Calculated properties

| compound | symmetry | method | remark | result |
|---|---|---|---|---|
| MgHg3STe3 | Pmm2 | HSEsol | - | calculated Eg (direct) 0.422 eV |
| tetragonal MoZr4Ge3 | I4/mcm | r²SCAN | - | density 7.626 g cm⁻³; mean distance to the closest neighbouring atom 2.732 Å; lattice parameter along the a axis 10.56 Å; c lattice constant 5.306 Å; mean distance d_avg of the 15 nearest atoms from the Zr site 3.143 Å |
| monoclinic Bi2CuLiSe4 | P2/m | r²SCAN0 | - | calculated band gap 1.50 eV |
| Ti3GeO | Pm-3m | GGA-PBEsol | doubtful | net magnetization 0.18 μB per atom |